Computed values

KGaPo2 in I4/mcm, no. 140
functional: PET-MAD-S 1.6 (machine-learned potential)
enthalpy of formation: -0.7 eV atom⁻¹

Ba2Au3Cu in Fmmm, no. 69, neutral barium monovacancy (VBa) (next to 10 Au and 2 Cu), 36-atom supercell, elemental reference states
functional: PBEsol
formation enthalpy: 3.3 eV

PtS in P42/m, Co substituting for Pt (site 3 of 3), 12.5% Co
functional: r2SCAN+rVV10
calculated occupied-unoccupied gap: 0.180 eV

Ga7N3As4 in R3, no. 146, neutral gallium monovacancy (VGa) (site 1 of 3), 42-site supercell
functional: r2SCAN
largest local magnetic moment (spin contribution): 0.106 μ_B

MoPt in P4/mmm, no. 123
functional: BEEF-vdW
cell volume per atom: 16 Å3/atom

Hf2STe3 in Pm, no. 6, arsenic-on-tellurium substitution (AsTe) (site 2 of 3), 1-in-12 replacement
functional: HSE06+D3(BJ)
D(E) averaged from about 0.4 eV below to about 0.4 eV above E_F: 0.164 states/eV per atom

LaCu2SnSb in Cmme, no. 67, palladium-on-copper substitution (PdCu) (5-fold site), 1-in-12 replacement
functional: HSE06
ΔE_sub: -1.2 eV

titanium orthosilicate (TiSiO4) in P-421m, no. 113, (001) surface plane, t_film = 17.1 Å
functional: revTPSS
electron affinity χ: 3.2 eV